crystal & case & method & remark & O 1s BE (vs. E_vac of the adsorbate-free surface, one-point calibration to experiment) [eV] & oxygen 1s core-electron binding energy shift (ΔCEBE) from the same level in the substrate [eV] \\
\hline
OH-terminated m-ZrO2(-111) (4.5 bridging OH nm⁻²) & surface O atom (bonded to 3 Zr, and to B of the adsorbate; 1.0 Å below the adsorbate-free surface's top heavy atom) beside the adsorbed product of the step O-H* + BCl3 → O-BCl2* + HCl, coverage 0.75 per nm² & HSE06 ΔSCF on r2SCAN+rVV10 geometries & its lab check passed, but had no case like this; the product may have lower forms & 535.66 & 1.02 \\